With DFT-r2SCAN, we obtain for a substitutional lead impurity at the gallium site (PbGa) (site 2 of 2) in hexagonal gallium(III) sulfide (on 1 of 12 sublattice sites) a total spin magnetic moment of the cell of 1 Bohr magnetons and a largest atomic spin magnetic moment of 0.238 Bohr magnetons.